Calculated properties

Formula	Space group	Case	Functional	Remark	Result	experiment
Li2Y	Fd-3m	-	DFT-PBEsol	-	V/N 23 A^3/atom	-
Al3As2P	Imm2	-	DFT-PBEsol	-	V/N 22 A^3/atom	-
body-centered cubic niobium	-	-	DFT-PBE	-	B0 171 GPa	bulk modulus 170.3 GPa (bcc)
NiRu4Si10	I4/m	-	MACE-MPA-0 (machine-learned potential)	without LO-TO splitting	highest-frequency Γ mode without LO–TO splitting 393 cm^-1	-
Fe3La4MnSi4	P-4m2	+4.5% biaxial strain in the (110) plane	DFT-PBEsol	-	V/N 21 A^3/atom	-
BrGeI2Rb	Cm	+3.6% uniaxial strain along [001]	DFT-PBE	-	V/N 46 A^3/atom	-
β-quartz silica	-	-	PBE+D3(BJ)	-	enthalpy of formation -2.7 eV per atom	SiO2 (α-tridymite): formation enthalpy -909.06 kJ/mol (298 K)
Cu3V13	P4/mmm	-	SCAN	doubtful: it includes the strain energy of another functional's geometry	enthalpy of formation 0.1 eV per atom	-
ordered Ta0.4Nb0.6N	P-6m2	-2.25% biaxial strain in the (0001) plane	DFT-PBE	-	unit cell dimension a 2.891 Å; lattice constant c 14.57 Å; mass density 11.20 g cm⁻³; avg. NN distance rNN 2.212 Å; distance from niobium to the closest atom in its first coordination shell 2.214 Å; distance from niobium to the furthest atom in its first coordination sphere 2.222 Å	-
MnSeTeZn	R-3m	no spin	WC	-	density of states within about 0.4 eV of the Fermi energy 1.224 states/eV per atom	-
C3HfTaV	P3m1	+0.5% biaxial strain in the (0001) plane	DFT-PBE	-	unit cell dimension a 3.167 Å; lattice constant c 30.36 Å; mass density 11.24 g cm⁻³; avg. NN distance rNN 2.199 Å; distance from carbon to the closest atom in its first coordination shell 2.153 Å; distance from carbon to the furthest atom in its first coordination sphere 2.314 Å	-
LuNbSe6	-	sheet	DFT-PBE	doubtful	workfunction 5.6 eV	-
CsInO6Sn2	P4/mmm	-	SevenNet-l3i5 (machine-learned potential)	without LO-TO splitting	highest-frequency Γ mode without LO–TO splitting 801 cm^-1	-
Fe2MnNi6Pt3	Pmm2	+3% shear strain between [001] and [100]	DFT-PBEsol	-	avg. NN distance rNN 2.524 Å; distance from manganese to the closest atom in its first coordination shell 2.552 Å; distance from manganese to the furthest atom in its first coordination sphere 2.654 Å	-
ferroelectric orthorhombic hafnium oxide	-	-	DFT-PBEsol	-	unit cell dimension a 5.231 Å; unit-cell parameter b 5.026 Å; lattice constant c 5.046 Å; mass density 10.54 g cm⁻³; avg. NN distance rNN 2.068 Å; shortest interatomic distance involving Hf 2.040 Å	HfO2 (phase not stated): density 10.2 g/cm³
BiGa5Sb4	R3m	-	PET-OMat-S+D3(BJ) (machine-learned potential)	-	V/N 29 A^3/atom	-